| formula | system | functional | remark | As IAO charge (ground state) [e] |
|---|---|---|---|---|
| Al2O3 on In0.5Ga0.5As(001) with As termination | As atom (bonded to 1 Ga at 2.47 Å, 1 As at 2.50 Å and 1 In at 2.65 Å; 5.1 Å from the defect's centre; 0.9 Å into the In0.5Ga0.5As from the interface) at a regular As-As bond with added F (charge -1; 0.2 Å into the In0.5Ga0.5As from the interface) in a stack | HSE06 | one small model of the interface; the alloy is an ordered stand-in; the passivant doesn't stay bonded at the defect | -0.13 |